Computed values

Within rev-vdW-DF2, the reaction Ru(hfac)2(CO)2* + O* → Ru(hfac)(CO)2* + CF3C(O)2CHC(CF3)O* on Ru(0001) (hfac: hexafluoroacetylacetonate) (remark: this method missed its lab check; only an estimate, as no saddle converged) is found to have an activation barrier from the separately adsorbed reactants of 1.89 eV. Within rev-vdW-DF2, the reaction CH2CCHC(CH2)O* + O* → CH2C(O)CHCCH* + OH* on the Mo(110) surface (remark: this method missed its lab check; a lower minimum lies just before the saddle) is found to have an activation barrier from the separately adsorbed reactants of 1.19 eV. Within r²SCAN+rVV10//rev-vdW-DF2, RhCl(PF3)2* + H* → Rh(PF3)2* + HCl* over Rh(111) at an H precoverage of 12.7 per nm² (1.57 nm² cell) (remark: the same calculation in rev-vdW-DF2 missed its lab check on clean surfaces' barriers; the slab's lower magnetic state isn't used) is found to have an activation barrier from the separately adsorbed reactants of 1.46 eV. Within r²SCAN+rVV10//rev-vdW-DF2, the reaction Ni(acac)2* + H* → Ni(acac)* + Hacac* on Si-terminated NiSi2(111) (Hacac: acetylacetone (enol), acac: acetylacetonate) (remark: the same calculation in rev-vdW-DF2 missed its lab check; the path may rise further; only an estimate, as no saddle converged) is found to have an activation barrier from the separately adsorbed reactants of 1.13 eV. Within rev-vdW-DF2, the reaction of adsorbed TiBr4 with adsorbed AlCl2 to give adsorbed AlBrCl2 and adsorbed TiBr3 on Al-terminated γ-TiAl(110) (remark: this method missed its lab check) is found to have an activation barrier from the separately adsorbed reactants of 0.34 eV. the reaction W((CH3)3CN)* + O* → W(CH3C(CH2)(CH3)N)* + OH* on W(110) was studied in optB88-vdW//rev-vdW-DF2 (remark: the same calculation in rev-vdW-DF2 missed its lab check; a bond is so stretched that an adsorbate may be little more than its pieces; a ligand is bound by another atom than usual; the barrier may be far too high, as the path may not begin at the reactant's lowest pose), where its activation barrier from the separately adsorbed reactants equals 2.18 eV. NH3(a) + I(a) → NH2(a) + HI(a) on an ε-TaN(10-11) slab terminated by N atoms was studied in r²SCAN+rVV10//rev-vdW-DF2 (remark: the same calculation in rev-vdW-DF2 missed its lab check), where its activation barrier from the separately adsorbed reactants equals 2.40 eV. the reaction MoCl5* + Si* → MoCl4* + SiCl* on Si-terminated Mo3Si(110) was studied in RPBE//rev-vdW-DF2 (remark: a lower path, on which other bonds change too, may exist), where its activation barrier from the separately adsorbed reactants equals 0.66 eV. Within optB88-vdW//rev-vdW-DF2, NH* + O* → OH* + N* on the aluminum-terminated (110) surface of Al3Ta (remark: the same calculation in rev-vdW-DF2 missed its lab check) is found to have an activation barrier from the separately adsorbed reactants of 1.20 eV. Within RPBE//rev-vdW-DF2, the reaction TiBr4* + Si* → TiBr3* + SiBr* on Si/Ti-terminated C54-TiSi2(131) (axes a < b < c) is found to have an activation barrier from the separately adsorbed reactants of 1.08 eV. Within RPBE//rev-vdW-DF2, the bimolecular surface step from Al(N(CH3)2)3* + RuCl2(CO)3* to Al(N(CH3)2)3Cl* + RuCl(CO)3* on RuAl(100) terminated by Al atoms (remark: close to its periodic image, so may depend on the cell's size; further bonds break past the saddle) is found to have an activation barrier from the separately adsorbed reactants of 1.53 eV. Within rev-vdW-DF2, the reaction CH2* + O* → CH* + OH* on the Ir(111) surface (remark: this method missed its lab check) is found to have an activation barrier from the separately adsorbed reactants of 1.30 eV. IrCl(CO)3* + AlH2* → Ir(CO)3* + AlH2Cl* on IrAl(110) (Al/Ir termination) was studied in optB88-vdW//rev-vdW-DF2 (remark: the same calculation in rev-vdW-DF2 missed its lab check; a bond is so stretched that an adsorbate may be little more than its pieces; the barrier may be far too high, as the path may not begin at the reactant's lowest pose; only an estimate, as no saddle converged), where its activation barrier from the separately adsorbed reactants equals 0.75 eV. Within rev-vdW-DF2, the reaction Si2H6* + Cl* → SiH3SiH2* + HCl* on the Cu(111) surface (remark: this method missed its lab check; an adsorbate has partly split) is found to have an activation barrier from the separately adsorbed reactants of 1.08 eV. Pt(CH2CHCH2)2* + H* → Pt(CH2CHCH2)* + CH3CHCH2* on the Si-terminated PtSi(011) surface (b < a < c) was studied in optB88-vdW//rev-vdW-DF2 (remark: the same calculation in rev-vdW-DF2 missed its lab check; the saddle is only one stage's, and another may be higher; DFT didn't follow the whole path), where its activation barrier from the separately adsorbed reactants equals 1.90 eV. the surface reaction MoF6(ads) + H(ads) → MoF5(ads) + HF(ads) on Mo/N-terminated β-Mo2N(001) was studied in optB88-vdW//rev-vdW-DF2 (remark: the same calculation in rev-vdW-DF2 missed its lab check; the saddle has no imaginary mode on a rigid slab; a lower path, on which other bonds change too, may exist), where its activation barrier from the separately adsorbed reactants equals 1.04 eV. the reaction Ti(CH3)2Cp2* + H* → Ti(CH3)2(Cp)* + CpH* on Al-terminated Al3Ti(110) was studied in optB88-vdW//rev-vdW-DF2 (remark: the same calculation in rev-vdW-DF2 missed its lab check; only an estimate, as no saddle converged), where its activation barrier from the separately adsorbed reactants equals 1.98 eV. the reaction CoCl2* + Al* → AlCl* + CoCl* on Co(0001) was studied in optB88-vdW//rev-vdW-DF2 (remark: the same calculation in rev-vdW-DF2 missed its lab check; the saddle has no imaginary mode on a rigid slab; the saddle is only one stage's, and another may be higher; DFT didn't follow the whole path), where its activation barrier from the separately adsorbed reactants equals 0.07 eV. the reaction TiBr4* + Si* → TiBr3* + SiBr* on Si-terminated TiSi(210) (axes b < c < a) was studied in optB88-vdW//rev-vdW-DF2 (remark: the same calculation in rev-vdW-DF2 missed its lab check), where its activation barrier from the separately adsorbed reactants equals 0.55 eV.